Crystal & Space group & System & Method & Nearest-neighbor F-Mg distance (charge state +1) [Å] & Nearest-neighbor F-Mg distance (charge state 0) [Å] \\
\hline
Mg3CdTe4 & P-43m & interstitial F, an ordered alloy & r2SCAN+rVV10 & 1.91 & 2.03 \\